First-principles data

crystal	space group	theory	E(VB) − E(VB−1) [eV]
Rb2LiInF6	Fm-3m	r2SCAN	0.00
Ba3Sb2	P-3m1	r²SCAN+rVV10	0.94
AuK2P	Cmcm	r²SCAN+rVV10	0.58
CaHg(CO3)2	R-3	r2SCAN	0.32
IrSnGaS2	Cm	r2SCAN	0.51
C24H22O12P4Rb2	P-1	r²SCAN+rVV10	0.14
perovskite-type NbRbO3	Amm2	r2SCAN	0.04
CsK2Ag3P2	R-3m	r²SCAN+rVV10	0.00
Al3LaH12	R-3m	r2SCAN	0.00
SiO2	Cmcm	r2SCAN	0.00
YLuS3	Cmcm	r2SCAN	0.34
Rb3Sb2Br9	P-3m1	r²SCAN+rVV10	1.32
C14H12N2O8	P-1	r²SCAN+rVV10	0.18
C2H2BNF4	P21	r²SCAN+rVV10	0.05
Na2KPS4	I-42m	r²SCAN+rVV10	0.00
Ac2Ce2O7	Fd-3m	r2SCAN	0.00
CsTl(SO4)2	R-3	r2SCAN	0.00
KPbBiCl6	P-31c	r²SCAN+rVV10	0.08
WTeSe	P-6m2	r²SCAN+rVV10	0.68
CuAuAl2Se4	I-42m	r2SCAN	0.00
GeSb4S7	P-3m1	r²SCAN+rVV10	0.09
C6H8O6	P21	r²SCAN+rVV10	0.02
AgAtCl2	C2/m	r²SCAN+rVV10	0.46
C18H18SiSn	P-1	r²SCAN+rVV10	0.00
W2U2Cs2O13	P-1	r2SCAN	0.00
NH5VO6P	Pca21	r²SCAN+rVV10	0.01
C14H13BrN2O2S	P-1	r²SCAN+rVV10	0.21
CaSrTl2Cl6	R3	r²SCAN+rVV10	0.02
C8H10N2O7S	P-1	r²SCAN+rVV10	0.35
Ga3Cl7	Pna21	r²SCAN+rVV10	0.03
CdK2Rb2As2	R-3m	r²SCAN+rVV10	0.07
OsHg2Na2O6	C2/m	r2SCAN	1.35